First-principles data

Compound; Symmetry; Theory; Mean distance from the In site to its 6 nearest neighbours [Å]
Nb₂InLuO₈; Cm; r²SCAN; 2.183